According to r²SCAN, triclinic CsLa4O28Ta5W3 in P1 has a formation energy from the elements of -2.99 eV per atom.
According to r²SCAN, LiNiIrSi in F-43m has a formation energy from the elements of -0.62 eV per atom.
According to r²SCAN, rock-salt LaS has a formation energy from the elements of -2.44 eV per atom. In the lab, LaS (Fm-3m) shows a formation enthalpy of -2.363 eV/atom (298 K).
According to r²SCAN, tetragonal Ba3O12Ta4 in P4/mmm has a formation energy from the elements of -3.20 eV per atom.
According to r²SCAN, cubic LiN4Ta3 in Pm-3m has a formation energy from the elements of -1.22 eV per atom.
According to PBEsol, Zr2Re7N14 in C2221 has a formation energy from the elements of -0.51 eV per atom.
According to r2SCAN+rVV10, rhombohedral Cs4NbS3Sb in R3m has a formation energy from the elements of -1.10 eV per atom.
At the r²SCAN level, tetragonal Al2Ni8Si in P4/mmm shows a formation energy from the elements of -0.41 eV per atom.
According to r²SCAN, BaNb2Al20 in Fd-3m has a formation energy from the elements of -0.16 eV per atom.
At the r2SCAN+rVV10 level, tetragonal MoSe4 in P4/mcc shows a formation energy from the elements of -0.27 eV per atom.
According to r²SCAN, CuMnS2 in Cm has a formation energy from the elements of -0.71 eV per atom.
According to r²SCAN, rhombohedral Bi2C2Hf4Zn in R3m has a formation energy from the elements of -0.62 eV per atom.